Calculated properties

| Crystal | Space group | Theory | Remark | ω_max(Γ) [cm^-1] | experiment |
|---|---|---|---|---|---|
| Hf2ZrC2N | P3m1 | PBEsol | without LO-TO splitting | 651 | - |
| BiMgRb | P4/nmm | SevenNet-0 (machine-learned potential) | without LO-TO splitting | 193 | - |
| Au2InSb | Pmmn | PBEsol | without LO-TO splitting | 176 | - |
| yttrium tantalate | I4_1md | PBEsol | without LO-TO splitting | 825 | YTaO4 (M fergusonite (monoclinic)): highest zone-centre phonon 825 cm⁻¹ (Raman-active modes only, Raman spectroscopy) |